Within r2SCAN+SOC, holes in Zn2InAsO6 [C2/c] is found to have a thermoelectric power (TEP) at 600 K with doping of 1e+18 per cubic centimetre of 849 μV K⁻¹, a thermoelectric power (TEP) at 600 K with doping of 1e+19 per cubic centimetre of 651 μV K⁻¹, a thermoelectric power (TEP) at 600 K with doping of 1e+20 per cubic centimetre of 453 μV K⁻¹ and a thermoelectric power (TEP) at 600 K with doping of 1e+21 per cubic centimetre of 262 μV K⁻¹.
Within r2SCAN+SOC, p-type transport in Ba₃In(BO₃)₃ [R-3, no. 148] (remark: The holes are so heavy that they may hop rather than move in bands, which the calculation assumes) is found to have a thermoelectric power (TEP) at 600 K with doping of 1e+18 per cubic centimetre of 828 μV K⁻¹, a thermoelectric power (TEP) at 600 K with doping of 1e+19 per cubic centimetre of 630 μV K⁻¹, a thermoelectric power (TEP) at 600 K with doping of 1e+20 per cubic centimetre of 431 μV K⁻¹ and a thermoelectric power (TEP) at 600 K with doping of 1e+21 per cubic centimetre of 230 μV K⁻¹.
P-type transport in Be₄Te₃Se [P-4m2, no. 115] was studied in HSE06+SOC, where its thermoelectric power (TEP) at 600 K with doping of 1e+18 per cubic centimetre equals 519 μV K⁻¹, its thermoelectric power (TEP) at 600 K with doping of 1e+19 per cubic centimetre equals 327 μV K⁻¹, its thermoelectric power (TEP) at 600 K with doping of 1e+20 per cubic centimetre equals 164 μV K⁻¹ and its thermoelectric power (TEP) at 600 K with doping of 1e+21 per cubic centimetre equals 48 μV K⁻¹.
P-type transport in AgIn₃As₂S₂ [P-4m2, no. 115] was studied in r2SCAN+SOC (remark: The undoped crystal's own electrons and holes change the coefficient by 10 μV/K or more up to 10¹⁸ per cm³ at 300 K, up to 10¹⁹ at 600 K and up to 10²⁰ at 900 K, and the second set's often at heavier doping and lower temperature too. Those values, of which some even have their sign reversed, hang on the gap, and on giving electrons and holes the same relaxation time. r2SCAN usually makes a gap too narrow. HSE06 gives these bands a gap of 0.66 eV), where its thermoelectric power (TEP) at 600 K with doping of 1e+18 per cubic centimetre equals -107 μV K⁻¹, its thermoelectric power (TEP) at 600 K with doping of 1e+19 per cubic centimetre equals 290 μV K⁻¹, its thermoelectric power (TEP) at 600 K with doping of 1e+20 per cubic centimetre equals 248 μV K⁻¹ and its thermoelectric power (TEP) at 600 K with doping of 1e+21 per cubic centimetre equals 101 μV K⁻¹.
Within r2SCAN+SOC, electrons in Sc2(SO4)3 [R-3c] (remark: The electrons are so heavy that they may hop rather than move in bands, which the calculation assumes) is found to have a thermoelectric power (TEP) at 600 K with doping of 1e+18 per cubic centimetre of -837 μV K⁻¹, a thermoelectric power (TEP) at 600 K with doping of 1e+19 per cubic centimetre of -639 μV K⁻¹, a thermoelectric power (TEP) at 600 K with doping of 1e+20 per cubic centimetre of -441 μV K⁻¹ and a thermoelectric power (TEP) at 600 K with doping of 1e+21 per cubic centimetre of -247 μV K⁻¹.
P-type transport in CuC₂N₃ (copper(I) dicyanamide) [Cmcm, no. 63] was studied in r2SCAN+SOC, where its thermoelectric power (TEP) at 600 K with doping of 1e+18 per cubic centimetre equals 829 μV K⁻¹, its thermoelectric power (TEP) at 600 K with doping of 1e+19 per cubic centimetre equals 630 μV K⁻¹, its thermoelectric power (TEP) at 600 K with doping of 1e+20 per cubic centimetre equals 433 μV K⁻¹ and its thermoelectric power (TEP) at 600 K with doping of 1e+21 per cubic centimetre equals 240 μV K⁻¹.
Electrons in the conduction band of Y₃AsO₇ [Cmcm, no. 63] was studied in HSE06+SOC, where its thermoelectric power (TEP) at 600 K with doping of 1e+18 per cubic centimetre equals -534 μV K⁻¹, its thermoelectric power (TEP) at 600 K with doping of 1e+19 per cubic centimetre equals -337 μV K⁻¹, its thermoelectric power (TEP) at 600 K with doping of 1e+20 per cubic centimetre equals -156 μV K⁻¹ and its thermoelectric power (TEP) at 600 K with doping of 1e+21 per cubic centimetre equals -48 μV K⁻¹.
Within r2SCAN+SOC, electrons in the conduction band of malayaite (CaSnSiO₅) is found to have a thermoelectric power (TEP) at 600 K with doping of 1e+18 per cubic centimetre of -478 μV K⁻¹, a thermoelectric power (TEP) at 600 K with doping of 1e+19 per cubic centimetre of -284 μV K⁻¹ and a thermoelectric power (TEP) at 600 K with doping of 1e+20 per cubic centimetre of -114 μV K⁻¹.
Electrons in RbCd(CO3)F [P-6m2] was studied in r2SCAN+SOC, where its thermoelectric power (TEP) at 600 K with doping of 1e+18 per cubic centimetre equals -476 μV K⁻¹, its thermoelectric power (TEP) at 600 K with doping of 1e+19 per cubic centimetre equals -281 μV K⁻¹ and its thermoelectric power (TEP) at 600 K with doping of 1e+20 per cubic centimetre equals -111 μV K⁻¹.
Electrons in the conduction band of BaZnO₂ (barium zinc oxide) [P3₁21, no. 152] was studied in HSE06+SOC, where its thermoelectric power (TEP) at 600 K with doping of 1e+18 per cubic centimetre equals -462 μV K⁻¹, its thermoelectric power (TEP) at 600 K with doping of 1e+19 per cubic centimetre equals -268 μV K⁻¹ and its thermoelectric power (TEP) at 600 K with doping of 1e+20 per cubic centimetre equals -102 μV K⁻¹.
Within hybrid DFT (HSE06), p-type transport in Er₂NiAs₂ [P6₃/mmc, no. 194] is found to have a thermoelectric power (TEP) at 600 K with doping of 1e+18 per cubic centimetre of -20 μV K⁻¹, a thermoelectric power (TEP) at 600 K with doping of 1e+19 per cubic centimetre of -20 μV K⁻¹, a thermoelectric power (TEP) at 600 K with doping of 1e+20 per cubic centimetre of -18 μV K⁻¹ and a thermoelectric power (TEP) at 600 K with doping of 1e+21 per cubic centimetre of -1 μV K⁻¹.
Within HSE06+SOC, p-type transport in Hf₂ZrGeO₈ [I-42m, no. 121] is found to have a thermoelectric power (TEP) at 600 K with doping of 1e+18 per cubic centimetre of 808 μV K⁻¹, a thermoelectric power (TEP) at 600 K with doping of 1e+19 per cubic centimetre of 610 μV K⁻¹, a thermoelectric power (TEP) at 600 K with doping of 1e+20 per cubic centimetre of 413 μV K⁻¹ and a thermoelectric power (TEP) at 600 K with doping of 1e+21 per cubic centimetre of 227 μV K⁻¹.
Electrons in InF3 [R-3c] was studied in HSE06+SOC, where its thermoelectric power (TEP) at 600 K with doping of 1e+18 per cubic centimetre equals -493 μV K⁻¹, its thermoelectric power (TEP) at 600 K with doping of 1e+19 per cubic centimetre equals -298 μV K⁻¹ and its thermoelectric power (TEP) at 600 K with doping of 1e+20 per cubic centimetre equals -124 μV K⁻¹.
Within HSE06+SOC, holes in Sc2S3 [P-1] is found to have a thermoelectric power (TEP) at 600 K with doping of 1e+18 per cubic centimetre of 608 μV K⁻¹, a thermoelectric power (TEP) at 600 K with doping of 1e+19 per cubic centimetre of 411 μV K⁻¹, a thermoelectric power (TEP) at 600 K with doping of 1e+20 per cubic centimetre of 225 μV K⁻¹ and a thermoelectric power (TEP) at 600 K with doping of 1e+21 per cubic centimetre of 82 μV K⁻¹.
Electrons in the conduction band of MgZnO₂ [P3m1, no. 156] was studied in HSE06+SOC, where its thermoelectric power (TEP) at 600 K with doping of 1e+18 per cubic centimetre equals -432 μV K⁻¹, its thermoelectric power (TEP) at 600 K with doping of 1e+19 per cubic centimetre equals -239 μV K⁻¹ and its thermoelectric power (TEP) at 600 K with doping of 1e+20 per cubic centimetre equals -85 μV K⁻¹.
P-type transport in Sn₂SeS₃ [Pm, no. 6] was studied in HSE06+SOC, where its thermoelectric power (TEP) at 600 K with doping of 1e+18 per cubic centimetre equals 648 μV K⁻¹, its thermoelectric power (TEP) at 600 K with doping of 1e+19 per cubic centimetre equals 450 μV K⁻¹, its thermoelectric power (TEP) at 600 K with doping of 1e+20 per cubic centimetre equals 256 μV K⁻¹ and its thermoelectric power (TEP) at 600 K with doping of 1e+21 per cubic centimetre equals 98 μV K⁻¹.